First-principles data

* BeZn₂TeSe₂ in Cm, monoclinic: DFT (r2SCAN) incompressibility 63 GPa
* ScPdNi2 in P4/mmm: DFT (PBEsol) density of states within about 0.4 eV of the Fermi energy 0.933 states/eV per atom, highest spin moment of any atom 0.233 μB
* Cu2SiS3 in Cmc21, (110) surface, 10.9 Å film: DFT (r2SCAN) electron affinity χ 4.05 eV
* Ga2TeS in P-3m1: HSE06+D3 cell parameter a 3.837 Å, length of lattice vector c 16.34 Å, D_calc 4.768 g/cm³, mean nearest-neighbour distance 2.465 Å, average interlayer distance d 8.169 Å
* TiTaWAl, (110) film, about 12 Å thick: SOGGA WF 4.84 eV
* InGaSeTe in P3m1, sheet, 3 layers: HSE06+D3 calculated Eg 0.70 eV
* ScIn in P4/mmm, tetragonal, substitutional Hf impurity at the Sc site (HfSc), 1 out of 16: DFT (PBEsol) substitution energy 0.69 eV
* Sr₂CuGaO₃S in P4/nmm, tetragonal, (100) surface, d_slab = 9.6 Å: hybrid DFT (HSE06) (remark: doubtful: it includes the strain energy of another functional's geometry) surface formation energy 0.93 J m-2
* Sb₃Se₄ in R3̄m, rhombohedral, substitutional S impurity at the Se site (SSe) (3-fold site), 1 out of 16: SevenNet-l3i5 (machine-learned potential) (remark: doubtful: it includes the strain energy of another functional's geometry) substitution energy 0.11 eV
* chromium nitride in I4/mmm, tetragonal: M11 calculated largest energy gap near the Fermi level 6.405 eV, calculated E_gap (HOMO-LUMO) 6.405 eV, highest spin moment of any atom 2.833 μB [lab value: CrN (phase not stated): ordered moment = 2.36 μB (for Cr, 4.2 K, low-temperature distorted phase, neutron diffraction)]
* SrCu₂O₃ in Cmmm, orthorhombic, substitutional Bi impurity at the Sr site (BiSr), 1 out of 6: DFT (PBEsol) density of states within about 0.4 eV of the Fermi energy 0.314 states/eV per atom
* ordered Ta₀.₇₅Nb₁.₂₅C in P3m1, trigonal, substitutional Sc impurity at the Ta site (ScTa) (site 1 of 3), 1 out of 12: DFT (r2SCAN) cell parameter a 3.128 Å, length of lattice vector c 19.92 Å, mean dopant–neighbour distance over the 3 closest atoms 2.276 Å, relative variation of the volume per atom 0.422 %
* K₃NbO₂S₂ in Fmm2, orthorhombic, (110) surface, d_slab = 17.2 Å: MS-PBEl calculated smallest valence-to-conduction band gap at the same k-point 3.255 eV
* CoPt₂O₆ in P3̄1m, trigonal, (112̄0) surface, d_slab = 10.2 Å: hybrid DFT (HSE06) (remark: doubtful) electron affinity χ 6.26 eV
* YCuOSe in P4/nmm, tetragonal, (100) surface, d_slab = 7.7 Å: DFT (PBEsol) electron affinity χ 2.56 eV
* In₂Ga₂Al₃P₇ in R3m, rhombohedral: DFT (r2SCAN) cell parameter a 3.951 Å, length of lattice vector c 68.03 Å
* WIr₂Al in P4/mmm, tetragonal, (110) surface, d_slab = 6.0 Å: HSE12s+SOC calculated Eg 0.00 eV
* BiInSe3 in Pnma, (010) surface, 4.1 Å film: BLYP (remark: doubtful: it includes the strain energy of another functional's geometry) surface formation energy 0.06 J m-2
* ditantalum silicide in I4/mcm, tetragonal, substitutional Pt impurity at the Ta site (PtTa), 1 out of 16: optB88-vdW density of states within about 0.4 eV of the Fermi energy 0.573 states/eV per atom
* In₆GaPAs₆ in Cm, monoclinic, substitutional Sn impurity at the As site (SnAs) (site 2 of 6), 1 out of 18: hybrid DFT (HSE06) (remark: doubtful) net spin magnetisation per cell 0.000 μB, highest spin moment of any atom 0.000 μB
* TaRh2 in Cmmm, (100) surface, 3.9 Å film: DFT (PBEsol) WF 4.78 eV
* SrAuO₂ in C2/m, monoclinic, neutral O-site vacancy (VO) (5-fold site), 24-atom cell, μi = μi(pure element): hybrid DFT (HSE06) (remark: doubtful: it includes the strain energy of another functional's geometry) E_f 2.23 eV
* FeCo5Ni2 in I4/mmm, (100) surface, 8.7 Å film: MACE-MPA-0 (machine-learned potential) surface formation energy 2.42 J m-2
* N₂SI₂ in P2₁/c, monoclinic, free-standing 2D crystal, 2-layer slab: r2SCAN+D3(BJ) CBM effective mass 1.58 mₑ